copper zinc indium sulfide CuZn₃InS₅ [P1, #1] | DD-r2SCANH with spin-orbit coupling | theoretical bandgap energy: 2.51 eV